Computed values

LAK on r2SCAN geometries run on amorphous InGaZnO₄ generated with a cooling rate of 270 K/ps, In atom (neighbours O at 2.11, 2.20, 2.22 and 2.49 Å; nearest metal Zn at 2.80 Å; 3.05 Å from the defect) with the most spin in its sphere at an O vacancy holding one H (charge 0; as H on metal; the missing O was bonded to 2 In and 2 Zn; nearest metals Zn at 1.7 Å, Zn at 1.7 Å, In at 2.7 Å, Ga at 3.0 Å and In at 3.2 Å) (remark: a learned potential made the glass; the structure isn't a minimum in HSE06; it may ionize in a larger cell; this form is never the stable one in HSE06) finished: net s spin on the atom (in its PAW sphere) = 0.192 electrons, net p spin on the atom (in its PAW sphere) = 0.085 electrons, net d spin on the atom (in its PAW sphere) = -0.004 electrons